Calculated properties

1. GaInMgS$_4$ in Imma: r²SCAN energy spacing of the two uppermost valence bands 0.00 eV
2. VO$_3$H$_3$ in P-1: r2SCAN+U atomic volume 7.8 Å³ per atom